Simulation summary

When CH2 adsorbed on Ru(0001) precovered with 2.9 CH2CHCH2 per nm² (1.02 nm² cell) is calculated with rev-vdW-DF2, the net Bader charge on the adsorbate is -0.50 e, the work function change on adsorption is -0.08 eV and the highest harmonic wavenumber of the adsorbate is 2921 cm-1. When O3 adsorbed on Ir(111) precovered with 2.9 CH2CHCH2 per nm² (1.03 nm² cell) is calculated with rev-vdW-DF2 (remark: an adsorbed state may be short-lived; it may split as it lands), the net Bader charge on the adsorbate is -0.94 e, the work function change on adsorption is 0.45 eV and the highest harmonic wavenumber of the adsorbate is 756 cm-1. When CH3 adsorbed on Al/Rh-terminated RhAl(110) precovered with 3.0 PF3 per nm² (1.01 nm² cell) is calculated with rev-vdW-DF2, the net Bader charge on the adsorbate is -0.39 e, the work function change on adsorption is -0.17 eV and the highest harmonic wavenumber of the adsorbate is 3017 cm-1. We ran rev-vdW-DF2 on Rh(acac)(CO)2 adsorbed on Rh(211) precovered with 5.6 Al per nm² (1.78 nm² cell, acac: acetylacetonate) (remark: it may split as it lands) and found that its net Bader charge on the adsorbate is -2.08 e, its work function change on adsorption is -0.32 eV and its highest harmonic wavenumber of the adsorbate is 3080 cm-1. When the SiH3SiH2 adsorbate on a Ni/Si-terminated NiSi(010) slab (bulk axes b < a < c) is calculated with rev-vdW-DF2, the net Bader charge on the adsorbate is -0.25 e and the work function change on adsorption (one adsorbate per 1.16 nm²) is -0.26 eV. We ran r2SCAN+rVV10 on MoF6 adsorbed at the bare (001) face of monoclinic HfO2 (molecular adsorption, coverage 0.95 nm⁻²) (remark: partly dissociated, with a bond stretched by over 18%; the surface is metastable, as it has a lower form; at best metastable, as a reacted form is lower in r2SCAN+rVV10; a bond of the surface opens) and found that its net Bader charge on the adsorbate is -0.61 e and its vacuum level shift on adsorption is 0.40 eV. When SiH2I adsorbed on the PF3-precovered Si-terminated CoSi2(111) surface (1.8 PF3/nm²) (1.12 nm² surface supercell) is calculated with rev-vdW-DF2, the net Bader charge on the adsorbate is 0.00 e, the work function change on adsorption is 0.11 eV and the highest harmonic wavenumber of the adsorbate is 2090 cm-1. We ran r2SCAN+rVV10 on AsH3 on a free-standing WSe2 monolayer (molecular adsorption, coverage 0.66 nm⁻²) and found that its net Bader charge on the adsorbate is 0.00 e and its vacuum level shift on adsorption is -0.04 eV.